Computed values

r2SCAN meta-GGA gives KNaPb2Mg2In2Se8 in C2/m an average volume per atom of 25 A^3/atom. r2SCAN meta-GGA gives LuYCo4 in Immm a heat of formation of -0.1 eV atom⁻¹. HSE06 hybrid DFT predicts that YTiRuO6 in P1 has a computed direct band gap of 2.47 eV and a computed band gap in the presence of spin-orbit coupling of 2.37 eV. r2SCAN+U gives Lu2Ni2O7 in Fd-3m an average volume per atom of 10 A^3/atom. r2SCAN+rVV10 predicts that LuNbO3 in Ima2 has a mass density of 8.63 g/cm³, an energy relative to competing phases of -48 meV/atom and a cohesive energy per atom of 7.29 eV atom⁻¹. r2SCAN+rVV10 gives Ag3Sn2Si3P6 in I-43m a modulus of elasticity in shear of 40 GPa and an E of 103 GPa. r2SCAN meta-GGA gives Ti2MoSi2N6 in P63/mmc a spectral width of the hyperbolic region of 0.11 eV, a C* of 19, a lightness in CIE L*a*b* colour space of 51, a redness (a*) of 12, a colour coordinate b* of -15 and a minimum plasma frequency over polarization directions of 0.15 eV. HSE06 hybrid DFT predicts that Mg2Al2O5 in P-3m1 has a computed direct band gap of 3.85 eV. phonons alone in r2SCAN, at 300 K gives NiCuAl2 in Fm-3m a r2SCAN electron mean free path at 300 K of 22.3 nm. r2SCAN meta-GGA gives Cu4CdZnO8 in I-4m2 a bulk modulus K of 76 GPa. r2SCAN meta-GGA gives YNbB4 in Pmmm a net magnetization of 0.0 μ_B/atom. Boltzmann equation in the hybrid HSE06 gives NiPd2O3 in Cccm (temperature: 300) (remark: without scattering by spins) a HSE06 lattice thermal conductivity κ_lat at 300 K, averaged over x, y and z of 42.5 W/m·K, a HSE06 Boltzmann-transport lattice thermal conductivity κl along the poorest-conducting direction at 300 K of 36.12 W/m·K and a HSE06 Boltzmann-transport lattice thermal conductivity anisotropy (highest/lowest direction) at 300 K of 1.27. r2SCAN meta-GGA gives LaCrS3 in Pnma an average volume per atom of 21 A^3/atom. r2SCAN+U predicts that ZnWO4 in P-1 has a net magnetization of 0.0 μ_B/atom. HSE06 hybrid DFT gives GeSiB31As31 in R3m an average volume per atom of 14 A^3/atom. r2SCAN meta-GGA gives CaSc2Se3 in P-3m1 a heat of formation of -2.0 eV atom⁻¹.